Formula  Space group  Case  Theory  Remark  Result  experiment
PdNi  Cmcm, #63  FM state  PBEsol+SOC  -  electronic DOS in a window of about ±0.4 eV centered on the Fermi energy 1.607 states/eV per atom; maximum local spin moment 0.804 Bohr magnetons; magnitude of the largest atomic orbital magnetic moment 0.079 Bohr magnetons  -
BaSr3Cd4Bi4S2  Amm2, #38  P = 3 GPa  DFT (PBEsol)  doubtful  electronic DOS in a window of about ±0.4 eV centered on the Fermi energy 0.310 states/eV per atom  -
NbSiC2  P3m1  -  DFT-LDA  -  electronic DOS in a window of about ±0.4 eV centered on the Fermi energy 0.402 states/eV per atom  -
NbGe7C8  P3m1, #156  -  HSE06 hybrid DFT  doubtful: the average over energy may be far from the value at the Fermi level itself, and can even change the other way  electronic DOS in a window of about ±0.4 eV centered on the Fermi energy 0.099 states/eV per atom  -
NbWRu2Ni4Si10  C2, #5  -  DFT (PBEsol)  -  electronic DOS in a window of about ±0.4 eV centered on the Fermi energy 0.287 states/eV per atom  -
CaMg5ZnCu  C2/m, #12  -  HSE06 hybrid DFT  -  electronic DOS in a window of about ±0.4 eV centered on the Fermi energy 0.387 states/eV per atom  -
Y4PbPTe2  Imma, #74  -  HSE03  -  electronic DOS in a window of about ±0.4 eV centered on the Fermi energy 0.247 states/eV per atom  -
HfMoZr4N6  Pm, #6  +2.4% [001] uniaxial strain  HISS+SOC  -  electronic DOS in a window of about ±0.4 eV centered on the Fermi energy 0.254 states/eV per atom  -
Ti4PtNiAl6  Imm2, #44  under biaxial strain of +0.5% in the (001) plane  vdW-DF-cx  -  electronic DOS in a window of about ±0.4 eV centered on the Fermi energy 0.713 states/eV per atom  -
Pt3O4  Pm-3n  -1.5% uniaxial strain along [001], other dimensions held  DFT (PBEsol)  doubtful  electronic DOS in a window of about ±0.4 eV centered on the Fermi energy 0.645 states/eV per atom  -
PdPt3Al8  Pm-3m  -  DFT (PBEsol)  doubtful  electronic DOS in a window of about ±0.4 eV centered on the Fermi energy 0.343 states/eV per atom  -
Ti3VC2P2  P-3m1  -  r²SCAN+SOC  -  electronic DOS in a window of about ±0.4 eV centered on the Fermi energy 0.426 states/eV per atom  -
RuCo2Ni2Si10  R3m, #160  P = 3 GPa  DFT (PBEsol)  -  electronic DOS in a window of about ±0.4 eV centered on the Fermi energy 0.273 states/eV per atom  -
Au2CdGeTe4  Fmm2, #42  -  DFT (PBEsol)  -  electronic DOS in a window of about ±0.4 eV centered on the Fermi energy 0.212 states/eV per atom  -
Cd3Mg2Cu2As4  P-3m1, #164  -  DFT (PBEsol)  -  electronic DOS in a window of about ±0.4 eV centered on the Fermi energy 0.202 states/eV per atom  -
Y5Ti3N8  R-3m  -  N12  -  electronic DOS in a window of about ±0.4 eV centered on the Fermi energy 0.281 states/eV per atom  -
Ir2AgCuAl2  P4mm  -  DFT (PBEsol)  -  electronic DOS in a window of about ±0.4 eV centered on the Fermi energy 0.533 states/eV per atom  -
Nb8Mo6FeNi  Fmmm, #69  P = 3 GPa  DFT (PBEsol)  -  electronic DOS in a window of about ±0.4 eV centered on the Fermi energy 0.773 states/eV per atom  -
TaTi3SiC2  Cmcm, #63  -  r2SCAN meta-GGA  -  electronic DOS in a window of about ±0.4 eV centered on the Fermi energy 0.386 states/eV per atom  -
InB7P6As2  P3m1  +0.8% biaxial strain in the (0001) plane  r²SCAN+D3(BJ)  -  electronic DOS in a window of about ±0.4 eV centered on the Fermi energy 0.106 states/eV per atom; strain energy per atom 1.933 meV/atom; ⟨σ_∥⟩ (tension positive) 3.006 GPa  -
L10 NiFe  -  -1.5% [100] uniaxial strain  DFT-LDA  not the ground state  electronic DOS in a window of about ±0.4 eV centered on the Fermi energy 1.157 states/eV per atom; maximum local spin moment 2.505 Bohr magnetons  unstrained Fe0.5Ni0.5 (alloy, Fm-3m): ordered moment 2.6 μB (for Fe, neutron diffraction and magnetometry)
TaNbSSe3  P-3m1  at 8 GPa  rVV10  -  electronic DOS in a window of about ±0.4 eV centered on the Fermi energy 0.692 states/eV per atom; G_VRH 28.63 GPa; E_Hill 78.17 GPa; elastic stiffness constant C11 191.2 GPa; elastic stiffness constant C12 76.31 GPa; elastic stiffness constant C13 47.82 GPa  -
La2SbTe  Imma  -  DFT (PBEsol)  -  electronic DOS in a window of about ±0.4 eV centered on the Fermi energy 0.456 states/eV per atom  -
Ba2CuNi3P8  P-4m2, #115  -  DFT-LDA  -  electronic DOS in a window of about ±0.4 eV centered on the Fermi energy 0.317 states/eV per atom  -
Co3Ru4Cu5  P3m1, #156  -  TM  -  electronic DOS in a window of about ±0.4 eV centered on the Fermi energy 0.816 states/eV per atom; spin polarisation near the Fermi level -23.35 %; maximum local spin moment 1.750 Bohr magnetons  -
Au2Cr2O7  C2/m  -  MS0  -  electronic DOS in a window of about ±0.4 eV centered on the Fermi energy 0.373 states/eV per atom  -
Mo3Sb7  Im-3m  -  DFT-LDA  -  electronic DOS in a window of about ±0.4 eV centered on the Fermi energy 0.834 states/eV per atom  -
Ta2CrWN2  P21/m, #11  -  DFT (PBEsol)  -  electronic DOS in a window of about ±0.4 eV centered on the Fermi energy 0.316 states/eV per atom  -
Ti4RuFe3  I4/mmm, #139  -  vdW-DF3-opt1  -  electronic DOS in a window of about ±0.4 eV centered on the Fermi energy 0.470 states/eV per atom  -
LaEu2Al6Ge6  P-31m, #162  -  PBEsol+U+SOC  -  electronic DOS in a window of about ±0.4 eV centered on the Fermi energy 0.209 states/eV per atom; maximum local spin moment 6.684 Bohr magnetons; magnitude of the largest atomic orbital magnetic moment 0.041 Bohr magnetons  -
TaSn2PtS8  P2/m, #10  under biaxial strain of +1% in the (001) plane  rev-vdW-DF2  doubtful: the average over energy may be far from the value at the Fermi level itself, and can even change the other way  electronic DOS in a window of about ±0.4 eV centered on the Fermi energy 0.247 states/eV per atom  -
HfRh  Pmma, #51  constrained to the NbRh lattice  SOGGA  -  electronic DOS in a window of about ±0.4 eV centered on the Fermi energy 0.664 states/eV per atom  -